Simulation summary

[DFT (PBE)] H2CdSnO4 (Pm), same cell size and shape as H2CdGeO4: average electron effective mass = 0.28 m_e
[rSCAN] TiNbSi4 (P21/m): DOS within ~0.4 eV of EF = 0.402 states/eV per atom
[EAM (force field)] FePt3Ni2 (Pmmm), (001) plane strained biaxially by +1.5%: V/N = 12.9 Å³/atom
[PET-OMAD-S (machine-learned potential)] Ti2InN MAX phase, +1.5% uniaxial deformation along [0001]: V/N = 14.1 Å³/atom